At the HSE level, Tc on Ga's site in beta-Ga2O3 (charge +1, spin 3/2, on the Ga site with 6 O at a mean 2.00 Å, about Cs symmetry, nucleus: Ga with 4 O at 1.82 to 1.86 Å, 3.38 Å from the atom with the most spin, mean of 2 alike, the lower in isotropic coupling's size of 2 such) (remark: the isotropic part lacks core polarization) shows an A_iso(⁶⁹Ga) of 10.2 MHz and a Ga-69 dipolar hyperfine constant A_dip (A∥ = A_iso + 2A_dip) of 1.09 MHz. According to PBEsol on HSE06 geometries, the Li(Ga)–In(Ga) pair in GaN (charge 0, spin 1, about C1 symmetry, nucleus: Ga with 4 N at 1.92 to 1.94 Å, 1.94 Å from the atom with the most spin) (remark: the isotropic part lacks core polarization) has an A_iso(⁶⁹Ga) of -35.5 MHz and a Ga-69 dipolar hyperfine constant A_dip (A∥ = A_iso + 2A_dip) of 1.00 MHz. At the DD-PBE0 on HSE06 geometries level, Fe(i) in GaAs (charge +2, spin 2, about C3v symmetry, nucleus: Ga with 4 As at 2.43 to 2.55 Å, 5.02 Å from the atom with the most spin, mean of 3 alike) (remark: the isotropic part lacks core polarization) shows an A_iso(⁶⁹Ga) of 0.69 MHz and a Ga-69 dipolar hyperfine constant A_dip (A∥ = A_iso + 2A_dip) of 2.00 MHz. According to PBEsol on HSE06 geometries, N on P's site next to S on P's site in zinc-blende GaP (F-43m) (charge 0, spin 1/2, about Cs symmetry, nucleus: Ga with 3 P at 2.34 to 2.35 Å and 1 S at 2.40 Å, 4.31 Å from the atom with the most spin) (remark: this charge is never the stable one; the isotropic part lacks core polarization) has an A_iso(⁶⁹Ga) of 194 MHz and a Ga-69 dipolar hyperfine constant A_dip (A∥ = A_iso + 2A_dip) of 6.75 MHz. According to DD-PBE0 on HSE06 geometries, Ga on Al's site next to Li on Al's site in wurtzite AlN (P63mc) (charge 0, spin 1, about Cs symmetry, nucleus: Ga with 4 N at 1.92 to 1.95 Å, part of the defect, 3.17 Å from the atom with the most spin) (remark: the isotropic part lacks core polarization) has an A_iso(⁶⁹Ga) of -47.0 MHz and a Ga-69 dipolar hyperfine constant A_dip (A∥ = A_iso + 2A_dip) of -0.75 MHz.